Relaxed structures from a DFT study of interstitial O near the interface of amorphous ZrO2 on amorphous Al2O3

They can include metastable forms and reference structures, such as a clean host or a free molecule. Learned potentials proposed many of the starting structures, and made any amorphous part.

A periodic cell (Al52O159Zr40, charge +2), relaxed in r2SCAN:
251
Lattice="11 0 0 0 11 0 0 0 23.5601" pbc="T T T"
O 0.687 4.482 0.107
Zr 10.996 6.508 0.186
Zr 1.106 9.444 0.311
Zr 4.595 2.233 0.417
O 2.309 0.122 0.492
O 9.578 3.057 0.504
O 3.805 5.352 0.505
O 6.935 7.178 0.538
Zr 8.076 1.773 0.811
Zr 4.409 9.976 1.008
O 9.863 8.108 1.075
Zr 7.929 8.836 1.076
O 4.304 7.727 1.411
O 8.452 10.886 1.446
O 1.374 7.597 1.456
O 0.821 1.887 1.605
O 7.432 4.94 1.573
Zr 5.385 5.747 1.879
O 6.181 9.721 1.868
O 4.291 1.033 1.983
O 4.98 3.636 2.017
Zr 10.959 3.723 2.139
O 10.187 5.699 2.11
O 0.602 9.9 2.281
O 6.909 1.601 2.624
O 3.199 9.818 2.64
Zr 2.002 0.57 2.717
O 1.617 4.26 3.004
Zr 10.691 8.073 2.98
Zr 2.95 7.871 3.212
O 8.436 8.944 3.161
Zr 8.349 5.29 3.351
O 3.948 6.118 3.38
O 6.679 6.665 3.377
Zr 7.332 10.745 3.391
Zr 5.122 2.365 3.593
O 9.454 3.486 3.569
O 1.253 6.977 3.974
O 3.232 1.57 4.091
O 6.932 3.916 4.201
O 8.906 0.62 4.349
O 9.456 6.946 4.325
O 0.888 0.756 4.426
Zr 2.602 4.976 4.531
O 4.371 3.91 4.703
O 6.175 9.534 4.744
Zr 7.566 7.862 4.861
O 10.994 8.984 4.878
Zr 8.296 2.476 5.074
O 3.401 8.464 5.094
O 6.372 1.541 5.253
Zr 10.402 10.786 5.537
O 1.776 3.412 5.622
O 7.634 5.944 5.652
O 8.61 9.381 5.843
Zr 2.255 1.424 5.921
Zr 5.837 4.764 5.883
Zr 0.026 7.165 5.99
O 10.311 5.169 6.236
O 1.701 5.923 6.193
Zr 4.641 9.546 6.158
O 4.07 0.472 6.314
O 10.004 1.986 6.267
O 4.264 6.012 6.463
O 1.258 10.863 6.745
O 7.641 3.585 6.756
O 6.463 8.001 6.842
O 4.948 3.419 7.225
Zr 0.84 4.164 7.258
O 1.165 8.127 7.412
Zr 5.763 1.494 7.47
Zr 8.688 5.262 7.489
Zr 7.88 9.81 7.643
O 9.946 10.53 7.635
O 7.814 0.89 7.654
Zr 2.947 6.931 7.68
O 9.526 7.241 7.678
O 5.867 10.367 7.826
O 1.615 2.332 7.908
O 6.478 5.727 7.874
O 3.781 8.813 7.967
O 6.343 7.178 8.054
Zr 9.646 1.654 8.261
O 10.087 3.779 8.409
Zr 0.797 9.882 8.477
O 1.638 5.507 8.58
O 4.091 1.075 8.906
Zr 5.041 4.31 9.086
O 6.221 2.556 9.216
O 0.081 0.788 9.542
O 8.601 5.569 9.544
O 4.163 6.165 9.472
O 8.42 9.272 9.488
Zr 4.37 10.104 9.565
Zr 2.263 1.782 9.806
O 3.276 3.693 9.756
O 2.254 10.502 9.779
Zr 9.512 7.438 9.902
O 0.089 8.743 10.046
O 8.976 2.199 10.112
O 5.796 8.572 10.221
O 2.313 7.465 10.375
O 5.954 0.032 10.594
O 0.891 3.701 10.629
Zr 9.611 4.072 10.644
Zr 2.107 5.405 10.563
Zr 5.646 1.945 11.092
O 5.597 4.103 11.087
O 10.712 6.066 11.08
Zr 4.487 7.358 11.177
Zr 7.336 9.644 11.221
O 3.726 1.611 11.447
Zr 10.215 0.879 11.489
O 3.697 9.232 11.466
O 8.501 7.858 11.597
Zr 1.577 8.992 11.642
O 1.319 1.438 11.778
O 8.252 0.368 11.94
O 8.255 4.481 12.133
O 3.291 5.909 12.217
O 6.202 6.605 12.224
O 10.214 2.768 12.274
Al 6.536 4.87 12.302
O 10.95 10.122 12.311
Al 0.93 3.186 12.371
Al 2.768 1.226 12.93
O 6.479 2.119 12.927
Al 10.805 6.294 12.88
O 1.158 7.478 13.034
Al 7.601 7.368 13.132
O 0.756 4.814 13.18
O 7.009 9.124 13.175
O 2.122 10.465 13.416
Al 8.124 1.358 13.53
O 2.257 2.905 13.553
O 9.143 6.316 13.681
O 4.267 0.636 13.819
O 9.84 0.773 13.849
Al 2.789 6.57 13.831
O 6.636 4.634 14.053
O 3.61 8.181 14.078
Al 0.328 10.693 14.085
Al 8.421 4.572 14.168
Al 5.633 1.54 14.403
Al 3.609 10.011 14.433
O 8.657 2.839 14.457
O 7.041 0.479 14.72
O 4.402 5.864 14.66
Al 1.553 4.082 14.853
O 6.806 7.325 14.899
Al 6.87 9.71 14.853
O 0.866 1.206 15.082
Al 10.233 2.138 15.099
Al 4.942 7.536 15.176
Al 5.413 4.612 15.315
O 1.964 5.828 15.263
O 5.197 9.489 15.429
O 10.814 9.649 15.406
O 10.841 3.854 15.468
O 5.228 2.815 15.566
O 8.231 9.185 15.845
O 8.429 5.212 15.971
O 3.066 10.78 15.955
Al 8.208 7.318 16.099
Al 2.19 1.323 16.236
O 2.395 3.182 16.179
O 9.981 7.082 16.381
O 9.636 1.228 16.501
Al 10.24 5.192 16.614
Al 9.324 10.425 16.559
Al 0.054 8.456 16.689
O 4.319 7.359 16.833
Al 2.252 6.249 17.006
O 5.845 4.889 17.064
Al 4.332 10.296 17.192
Al 5.494 2.399 17.34
O 1.622 7.919 17.344
O 5.29 0.724 17.461
Al 7.634 4.663 17.514
O 7.237 2.849 17.552
O 0.701 5.512 17.558
O 7.353 7.145 17.674
Al 8.508 1.662 17.754
O 10.342 9.684 17.827
O 8.021 10.981 17.815
O 2.446 1.53 17.945
Al 2.507 3.376 17.971
Al 5.606 7.611 17.99
O 9.554 4.366 18.106
O 3.168 5.175 18.093
O 5.526 9.334 18.2
O 2.962 10.063 18.409
O 4.37 3.147 18.578
Al 4.878 4.962 18.626
Al 2.107 8.653 18.884
Al 6.875 10.235 18.883
O 1.126 3.543 19.134
Al 0.111 5.05 19.231
O 9.123 2.038 19.336
O 7.59 5.109 19.267
O 5.303 6.568 19.349
Al 10.656 10.357 19.436
Al 2.64 0.5 19.452
Al 8.002 6.951 19.452
O 0.813 0.616 19.744
O 9.73 6.841 19.663
O 7.644 8.835 19.688
Al 8.778 3.817 19.776
O 0.66 8.974 19.87
O 1.082 6.213 20.235
O 3.019 7.896 20.166
O 6.666 0.409 20.275
Al 0.932 2.295 20.37
O 5.305 4.402 20.433
O 2.691 1.993 20.481
Al 3.925 3.2 20.58
Al 10.98 7.545 20.631
O 9.405 10.751 20.593
Al 8.234 1.253 20.718
O 10.214 4.226 20.738
O 3.707 10.634 20.774
Al 2.662 6.292 21.012
O 7.802 3.01 21.058
Al 5.733 6.045 21.125
O 7.263 6.948 21.183
Al 3.935 8.887 21.343
Al 5.247 0.278 21.445
O 2.943 4.522 21.358
Al 7.207 8.686 21.386
O 5.011 2.205 21.608
O 5.624 9.353 21.694
Al 6.336 3.434 21.829
O 4.347 6.926 21.892
O 0.38 2.376 22.078
Al 9.453 10.584 22.341
O 0.048 8.063 22.351
O 8.398 0.975 22.508
Al 10.294 3.827 22.533
O 6.359 5.042 22.557
O 8.32 9.257 22.633
O 1.982 6.378 22.739
O 9.367 5.485 22.943
O 3.106 8.87 23.033
Al 2.464 4.529 23.123
O 10.997 10.918 23.075
O 5.122 0.335 23.24
Al 1.237 1.505 23.434
O 2.718 2.756 23.432
O 6.54 2.7 23.513
Al 7.696 5.688 23.493
Al 3.483 7.067 23.506

A periodic cell (Al52O159Zr40, charge +2), relaxed in r2SCAN:
251
Lattice="11 0 0 0 11 0 0 0 23.5601" pbc="T T T"
O 0.743 4.469 0.082
Zr 0.046 6.51 0.103
Zr 1.17 9.441 0.319
Zr 4.647 2.252 0.402
O 2.391 0.123 0.501
O 9.662 3.065 0.485
O 3.74 5.375 0.508
O 7.08 7.29 0.467
Zr 8.157 1.817 0.803
Zr 4.534 9.952 0.948
O 10.054 8.164 1.105
O 1.645 7.545 1.239
Zr 8.077 8.888 1.151
O 4.428 7.732 1.312
O 7.525 4.979 1.387
O 8.545 10.947 1.516
O 0.915 1.861 1.609
Zr 5.434 5.735 1.749
O 6.278 9.747 1.922
O 4.374 1.086 1.987
O 5.075 3.671 1.96
Zr 0.118 3.717 2.118
O 10.349 5.739 2.053
O 0.815 9.788 2.339
O 3.397 9.85 2.602
Zr 2.147 0.554 2.705
O 7.041 1.697 2.651
Zr 10.89 7.895 3.002
O 1.713 4.221 3.073
Zr 8.425 5.251 3.132
Zr 3.155 7.872 3.114
O 8.522 9.025 3.222
O 4.123 6.114 3.339
O 6.825 6.653 3.252
Zr 7.401 10.845 3.425
O 9.542 3.465 3.472
Zr 5.164 2.418 3.586
O 1.524 6.901 3.739
O 3.293 1.592 4.103
O 7.083 4.058 4.241
O 9.466 6.848 4.246
O 0.976 0.777 4.434
O 8.938 0.537 4.596
Zr 2.644 5.105 4.593
O 4.43 3.946 4.668
Zr 7.582 7.861 4.734
O 0.11 8.857 4.841
O 3.584 8.484 4.995
O 6.404 9.58 4.976
Zr 8.379 2.558 5.088
O 6.411 1.568 5.166
Zr 10.622 10.672 5.462
O 1.872 3.482 5.67
O 7.36 6.225 5.934
Zr 2.324 1.487 5.958
Zr 5.805 4.784 5.958
O 1.401 6 6.12
O 8.879 8.849 6.063
Zr 10.578 7.228 6.207
Zr 4.638 9.556 6.221
O 4.132 0.486 6.269
O 10.101 2.326 6.288
O 9.982 5.22 6.286
O 4.029 5.948 6.414
O 7.548 3.537 6.725
O 1.36 10.859 6.75
Zr 0.589 4.169 7.093
O 4.794 3.299 7.184
O 6.347 8.148 7.266
Zr 5.796 1.508 7.391
O 0.979 8.147 7.449
O 7.887 0.948 7.533
O 9.994 10.605 7.513
Zr 7.961 9.872 7.591
Zr 8.4 5.249 7.696
Zr 2.72 6.897 7.658
O 1.377 2.355 7.919
O 9.429 7.131 7.932
O 3.666 8.822 7.936
O 5.898 10.42 7.859
O 6.298 5.343 8.013
Zr 9.705 1.72 8.236
O 6.209 7.408 8.3
O 9.926 3.856 8.487
O 1.468 5.438 8.514
Zr 0.769 9.896 8.515
O 3.903 1.024 8.823
Zr 4.947 4.195 9.059
O 6.128 2.446 9.222
O 3.998 6.07 9.426
O 0.039 0.743 9.548
O 8.363 9.37 9.456
Zr 4.276 10.109 9.56
O 8.434 5.571 9.73
Zr 2.183 1.795 9.772
O 3.115 3.663 9.789
O 2.185 10.446 9.873
Zr 9.448 7.428 10.004
O 8.964 2.156 10.098
O 5.741 8.555 10.122
O 0.004 8.778 10.066
O 2.206 7.455 10.266
Zr 2.009 5.39 10.488
O 5.816 0 10.642
O 0.75 3.739 10.658
Zr 9.549 4.054 10.675
O 5.533 4.071 11.086
O 10.642 6.095 11.118
Zr 4.43 7.266 11.081
Zr 5.622 1.929 11.159
Zr 7.262 9.683 11.217
O 3.699 1.597 11.428
Zr 10.165 0.864 11.49
O 3.677 9.123 11.45
O 8.401 7.925 11.628
Zr 1.533 8.976 11.621
O 1.272 1.462 11.758
O 8.173 0.386 11.948
O 8.204 4.442 12.191
O 3.205 5.954 12.188
O 6.141 6.595 12.188
O 10.145 2.733 12.299
Al 6.487 4.859 12.292
O 10.919 10.119 12.317
Al 0.858 3.191 12.381
Al 2.732 1.242 12.907
Al 10.756 6.3 12.918
O 6.447 2.14 12.981
O 1.113 7.481 13.042
Al 7.503 7.386 13.142
O 0.663 4.801 13.216
O 6.891 9.146 13.167
O 2.098 10.481 13.383
O 2.212 2.916 13.538
Al 8.09 1.371 13.559
O 9.075 6.344 13.681
O 4.23 0.659 13.827
Al 2.75 6.6 13.825
O 9.796 0.757 13.862
O 6.591 4.671 14.055
O 3.542 8.206 14.141
Al 0.304 10.694 14.079
Al 8.373 4.571 14.157
Al 3.561 10.026 14.428
Al 5.594 1.543 14.452
O 8.623 2.842 14.495
O 7.011 0.483 14.742
O 4.365 5.896 14.667
Al 1.52 4.077 14.849
O 6.762 7.344 14.908
Al 6.837 9.716 14.858
O 0.838 1.205 15.083
Al 10.203 2.129 15.114
Al 4.899 7.563 15.2
Al 5.385 4.65 15.32
O 1.937 5.822 15.251
O 10.806 9.64 15.397
O 10.824 3.83 15.492
O 5.167 9.506 15.454
O 5.201 2.863 15.565
O 8.22 9.18 15.819
O 8.414 5.221 15.97
O 3.024 10.768 15.95
Al 8.202 7.309 16.084
Al 2.177 1.319 16.229
O 2.385 3.181 16.168
O 9.983 7.073 16.365
O 9.605 1.203 16.506
Al 9.318 10.402 16.549
Al 10.231 5.184 16.605
Al 0.059 8.444 16.671
O 4.345 7.378 16.873
Al 2.237 6.232 16.993
O 5.855 4.903 17.072
Al 4.357 10.293 17.152
O 5.263 0.757 17.339
Al 5.487 2.424 17.32
O 1.63 7.908 17.316
Al 7.643 4.649 17.512
O 0.7 5.49 17.541
O 7.231 2.842 17.556
O 7.379 7.173 17.688
Al 8.477 1.624 17.763
O 10.343 9.664 17.815
O 2.465 1.528 17.935
O 8.026 10.933 17.851
Al 2.526 3.371 17.955
Al 5.64 7.642 18.012
O 9.559 4.354 18.098
O 3.186 5.184 18.081
O 5.566 9.368 18.217
O 3 10.055 18.386
O 4.38 3.157 18.581
Al 4.898 4.985 18.628
Al 2.147 8.642 18.845
Al 6.938 10.168 18.962
O 1.159 3.528 19.125
Al 0.136 5.023 19.211
O 9.116 2.027 19.33
O 7.611 5.105 19.268
Al 2.68 0.481 19.432
O 5.364 6.587 19.38
Al 10.692 10.349 19.411
Al 8.004 6.921 19.479
O 0.849 0.603 19.73
O 9.728 6.844 19.677
Al 8.803 3.808 19.765
O 7.612 8.751 19.803
O 0.704 8.969 19.83
O 3.067 7.886 20.12
O 1.109 6.221 20.155
O 6.709 0.387 20.302
Al 0.985 2.277 20.358
O 5.349 4.403 20.421
O 2.739 1.963 20.471
Al 3.97 3.18 20.541
Al 0.012 7.547 20.59
O 9.437 10.731 20.57
Al 8.268 1.254 20.733
O 10.252 4.207 20.713
O 3.771 10.607 20.753
Al 2.686 6.282 20.948
O 7.84 3.027 21.076
Al 5.694 6.041 21.158
O 2.984 4.507 21.296
O 7.311 6.858 21.327
Al 3.968 8.853 21.34
Al 5.284 0.271 21.446
Al 7.235 8.623 21.527
O 5.053 2.202 21.588
Al 6.36 3.44 21.831
O 5.65 9.322 21.782
O 4.319 6.929 21.904
O 0.438 2.368 22.062
O 0.06 8.082 22.303
Al 9.537 10.585 22.316
O 8.488 0.98 22.509
Al 10.346 3.815 22.51
O 6.264 5.037 22.618
O 1.955 6.336 22.616
O 8.398 9.284 22.682
O 9.426 5.496 22.872
O 3.108 8.89 22.996
Al 2.493 4.516 23.058
O 0.068 10.932 23.074
O 5.202 0.36 23.236
Al 7.721 5.818 23.272
Al 1.298 1.49 23.421
O 2.769 2.751 23.396
O 6.598 2.681 23.491
Al 3.334 7.092 23.548

A periodic cell (Al52O159Zr40, charge +2), relaxed in r2SCAN:
251
Lattice="11 0 0 0 11 0 0 0 23.5601" pbc="T T T"
O 0.713 4.496 0.105
Zr 0.014 6.523 0.183
Zr 1.126 9.459 0.312
Zr 4.617 2.222 0.424
O 2.327 0.129 0.507
O 9.607 3.066 0.511
O 3.841 5.355 0.504
O 6.951 7.184 0.522
Zr 8.105 1.774 0.805
O 9.87 8.138 1.027
Zr 4.421 9.984 1.042
Zr 7.927 8.86 1.054
O 4.315 7.728 1.435
O 8.498 10.893 1.416
O 1.375 7.617 1.46
O 0.85 1.903 1.625
O 7.445 4.931 1.551
O 6.215 9.766 1.846
Zr 5.392 5.733 1.901
O 4.308 1.019 1.994
O 4.998 3.623 2.033
Zr 0.008 3.753 2.14
O 10.194 5.726 2.082
O 0.589 9.927 2.268
O 6.939 1.598 2.589
O 3.192 9.802 2.67
Zr 2.023 0.578 2.75
Zr 10.638 8.144 2.944
O 1.667 4.292 2.993
O 8.464 8.941 3.123
Zr 2.94 7.848 3.221
Zr 8.36 5.306 3.313
O 3.949 6.095 3.385
O 6.707 6.655 3.371
Zr 7.404 10.765 3.432
Zr 5.165 2.328 3.598
O 9.533 3.552 3.594
O 1.183 7.022 3.964
O 3.255 1.593 4.101
O 9.032 0.683 4.244
O 6.994 3.941 4.228
O 9.424 6.939 4.332
O 0.959 0.72 4.477
O 6.073 9.506 4.53
Zr 2.696 4.867 4.563
O 4.437 3.853 4.742
Zr 7.517 7.89 4.867
O 10.945 9.02 4.853
Zr 8.358 2.5 5.036
O 3.374 8.371 5.123
O 6.471 1.443 5.162
Zr 10.388 10.813 5.547
O 1.711 3.357 5.599
O 8.507 9.544 5.732
O 7.515 6.029 5.812
Zr 0.11 7.139 5.813
Zr 2.318 1.403 5.975
Zr 5.875 4.715 6.02
O 1.705 5.846 6.129
Zr 4.687 9.449 6.134
O 4.161 0.405 6.244
O 10.053 1.97 6.291
O 10.21 5.379 6.432
O 4.246 5.918 6.491
O 7.739 3.478 6.718
O 6.413 8.328 6.651
O 1.337 10.834 6.798
O 4.861 3.206 7.203
Zr 0.703 4.127 7.203
Zr 5.801 1.376 7.386
O 1.053 8.028 7.404
O 7.813 0.762 7.626
Zr 8.471 5.309 7.619
O 9.963 10.441 7.602
Zr 2.913 6.845 7.663
Zr 7.874 9.576 7.69
O 1.572 2.358 7.904
O 9.052 7.536 7.881
O 6.422 5.191 8.049
O 3.711 8.743 7.965
O 5.809 10.347 7.951
Zr 9.549 1.603 8.26
O 9.982 3.745 8.427
Zr 0.755 9.821 8.447
O 1.551 5.441 8.54
O 3.892 0.995 8.812
O 6.668 7.87 8.786
Zr 5.056 4.132 9.052
O 6.14 2.325 9.247
O 4.082 6.043 9.413
O 0.056 0.77 9.522
Zr 4.268 10.131 9.468
O 8.613 5.602 9.64
O 8.527 9.574 9.679
Zr 2.207 1.791 9.778
O 3.159 3.647 9.843
O 5.946 8.306 9.811
O 2.186 10.384 9.876
Zr 9.451 7.509 9.958
O 8.948 2.159 10.146
O 0.098 8.709 10.082
O 2.275 7.399 10.373
Zr 2.012 5.337 10.503
O 0.766 3.69 10.639
Zr 9.593 4.057 10.639
O 5.836 10.854 10.691
O 5.603 4.002 11.09
O 10.691 6.081 11.097
Zr 4.411 7.143 11.114
Zr 5.683 1.843 11.168
O 3.901 9.05 11.33
Zr 7.416 9.788 11.328
O 3.749 1.529 11.415
Zr 10.223 0.88 11.465
O 8.392 7.897 11.61
Zr 1.593 8.986 11.58
O 1.306 1.45 11.769
O 8.202 0.474 12.005
O 8.255 4.458 12.168
O 3.26 5.882 12.212
O 6.174 6.575 12.173
O 10.187 2.733 12.312
Al 6.533 4.821 12.288
O 10.942 10.113 12.304
Al 0.894 3.18 12.387
Al 2.774 1.232 12.904
Al 10.801 6.302 12.881
O 6.475 2.148 13.005
O 1.165 7.477 13.04
Al 7.543 7.37 13.144
O 0.73 4.807 13.195
O 6.989 9.139 13.227
O 2.151 10.454 13.35
O 2.264 2.916 13.527
Al 8.131 1.409 13.605
O 9.123 6.345 13.677
O 4.262 0.653 13.84
Al 2.751 6.601 13.822
O 9.82 0.752 13.892
O 6.631 4.664 14.052
O 3.593 8.196 14.089
Al 0.328 10.684 14.066
Al 8.418 4.591 14.157
Al 3.599 10.015 14.427
Al 5.62 1.546 14.461
O 8.675 2.868 14.513
O 4.388 5.881 14.65
O 7.043 0.5 14.775
Al 1.567 4.083 14.846
O 6.785 7.312 14.908
Al 6.869 9.733 14.895
O 0.891 1.204 15.044
Al 10.258 2.138 15.112
Al 4.928 7.548 15.174
Al 5.412 4.64 15.314
O 1.965 5.831 15.265
O 5.188 9.497 15.445
O 10.836 9.647 15.402
O 10.87 3.847 15.491
O 5.219 2.855 15.576
O 8.244 9.177 15.846
O 3.038 10.755 15.949
O 8.44 5.229 15.967
Al 8.222 7.306 16.084
Al 2.199 1.318 16.222
O 2.409 3.176 16.168
O 10 7.082 16.375
O 9.677 1.228 16.519
Al 9.343 10.426 16.547
Al 10.254 5.193 16.612
Al 0.068 8.457 16.687
O 4.326 7.366 16.838
Al 2.264 6.253 17.005
O 5.855 4.905 17.065
Al 4.341 10.289 17.169
Al 5.498 2.417 17.335
O 1.637 7.922 17.345
O 5.267 0.744 17.373
O 7.245 2.853 17.546
Al 7.643 4.667 17.505
O 0.71 5.523 17.567
Al 8.521 1.665 17.746
O 7.373 7.146 17.669
O 10.351 9.685 17.822
O 8.023 10.987 17.793
O 2.447 1.527 17.935
Al 2.518 3.373 17.963
Al 5.627 7.619 17.985
O 9.562 4.366 18.1
O 3.179 5.174 18.08
O 5.553 9.348 18.188
O 2.987 10.065 18.408
O 4.377 3.148 18.574
Al 4.884 4.97 18.624
Al 2.128 8.656 18.884
Al 6.913 10.222 18.884
O 1.137 3.551 19.127
Al 0.12 5.066 19.243
O 9.139 2.037 19.326
O 7.611 5.112 19.259
O 5.317 6.576 19.343
Al 2.648 0.505 19.448
Al 8.032 6.95 19.442
Al 10.671 10.363 19.429
O 0.825 0.623 19.741
O 9.763 6.821 19.654
O 7.688 8.83 19.676
Al 8.793 3.812 19.771
O 0.675 8.977 19.857
O 1.106 6.215 20.245
O 3.035 7.903 20.172
O 6.68 0.412 20.254
Al 0.939 2.305 20.372
O 5.316 4.409 20.419
O 2.701 2.005 20.467
Al 3.94 3.207 20.579
Al 0.004 7.549 20.628
O 9.42 10.755 20.584
Al 8.247 1.254 20.707
O 10.231 4.215 20.735
O 3.711 10.644 20.771
O 7.805 3.007 21.037
Al 2.684 6.3 21.025
Al 5.753 6.048 21.117
O 7.285 6.951 21.167
Al 3.951 8.895 21.348
Al 5.261 0.28 21.436
O 2.964 4.528 21.362
Al 7.23 8.687 21.372
O 5.026 2.204 21.596
O 5.646 9.361 21.652
Al 6.351 3.43 21.828
O 4.374 6.932 21.892
O 0.408 2.386 22.086
O 0.077 8.072 22.339
Al 9.473 10.595 22.337
O 8.419 0.988 22.491
Al 10.316 3.835 22.541
O 6.386 5.041 22.535
O 8.333 9.27 22.611
O 2.014 6.389 22.751
O 9.387 5.491 22.932
O 3.14 8.878 23.041
Al 2.492 4.535 23.13
O 0.022 10.931 23.063
O 5.114 0.323 23.231
O 2.744 2.761 23.438
Al 1.257 1.513 23.45
O 6.551 2.693 23.503
Al 7.712 5.696 23.48
Al 3.52 7.075 23.512
